PET-OMAD-S (machine-learned potential) gives Zr2TiRh9 intermetallic in P-3m1, no. 164 a volume of 14.5 Å³ per atom.
DFT (PBEsol) predicts that lithium silver chloride (Li3AgCl4) in R3m, no. 160 has a bulk modulus of 26 GPa.
r2SCAN+SOC predicts that Ca8N2Bi2TeSe in Amm2 (remark: doubtful: it includes the strain energy of another functional's geometry) has a formation energy of -1.40 eV per atom.
PET-OMAD-S (machine-learned potential) predicts that gallium aluminum arsenide (GaAl2As3) in C222, no. 21 (remark: without LO-TO splitting) has a highest zone-center phonon frequency of 369 cm⁻¹.